crystal; symmetry; method; result
MgB3C2N; C2/c; r2SCAN; "density 2.31 g/cm^3; energy relative to the most stable decomposition products 77 meV/atom; energy of cohesion 6.24 eV/atom"
Sr2Ti2RuN5; Immm; r2SCAN; "density 5.36 g/cm^3; energy relative to the most stable decomposition products 50 meV/atom; energy of cohesion 5.56 eV/atom; total DOS at the Fermi energy 0.48 per eV per atom"
hexagonal Sc3InSe6; P-6m2, hexagonal; r2SCAN+rVV10; "density 4.58 g/cm^3; energy relative to the most stable decomposition products 222 meV/atom; energy of cohesion 4.58 eV/atom"
rhombohedral Mg2ZrO4; R-3m, rhombohedral; r2SCAN; "density 4.29 g/cm^3; energy relative to the most stable decomposition products 145 meV/atom; energy of cohesion 6.08 eV/atom"